r²SCAN+rVV10 predicts that Rh2Si2Se (space group P63/mmc) has a total magnetic moment per atom of 0.0 μ_B/atom.
r²SCAN predicts that RuNa2O4 (space group Fddd) has a total magnetic moment per atom of 0.0 μ_B/atom.